DFT results

Compound, Symmetry, System, Theory, Result
ferroelectric lithium metatantalate, R3c, Rh incorporated on the Li sublattice (RhLi), DFT-HSE06, "d_min(Rh–O), q = +2 2.01 angstrom; displacement of Rh from the lattice site in charge state +2 0.31 angstrom; d_min(Rh–O), q = +1 2.06 angstrom; displacement of Rh from the lattice site in charge state +1 0.30 angstrom; d_min(Rh–O), q = 0 2.25 angstrom; displacement of Rh from the lattice site in charge state 0 0.24 angstrom"
alpha-gallium sesquioxide, R-3c, Rh incorporated on the Ga sublattice (RhGa), DD-RSH-CAM, "d_min(Rh–O), q = +1 1.95 angstrom; displacement of Rh from the lattice site in charge state +1 0.13 angstrom; d_min(Rh–O), q = 0 2.01 angstrom; displacement of Rh from the lattice site in charge state 0 0.14 angstrom; d_min(Rh–O), q = -1 2.06 angstrom; displacement of Rh from the lattice site in charge state -1 0.07 angstrom"